| Formula | System | Method | Remark | Result |
|---|---|---|---|---|
| the reaction Al(CH3CH(CH2)CH3)2(EtCp)* → Al(CH3CH(CH2)CH3)2* + (EtCp)* on Al-terminated RuAl(100) | - | harmonic transition-state theory on RPBE//rev-vdW-DF2 | an adsorbate's ring lies on the surface, and has nearly left its metal; no saddle, and the path may rise further | base-10 logarithm of the forward reaction rate constant in s⁻¹ at 200 °C 11.4; base-10 logarithm of the forward reaction rate constant in s⁻¹ at 300 °C 11.5; base-10 logarithm of the forward reaction rate constant in s⁻¹ at 400 °C 11.6 |
| Al(CH3)3(ads) → Al(CH3)2(ads) + CH3(ads) on Rh(111) at an acac precoverage of 1.3 nm⁻² | 1.57 nm² cell, acac: acetylacetonate | harmonic transition-state theory on r²SCAN+rVV10//rev-vdW-DF2 | the same calculation in rev-vdW-DF2 missed its lab check on clean surfaces' barriers; the slab's lower magnetic state isn't used; may be too fast, as any rise to the separated fragments isn't counted | base-10 logarithm of the forward reaction rate constant in s⁻¹ at 200 °C 12.7; base-10 logarithm of the forward reaction rate constant in s⁻¹ at 300 °C 12.7; base-10 logarithm of the forward reaction rate constant in s⁻¹ at 400 °C 12.7; log10 of the reactive sticking probability at 300 °C, assuming no blocking by the layer 0.0 |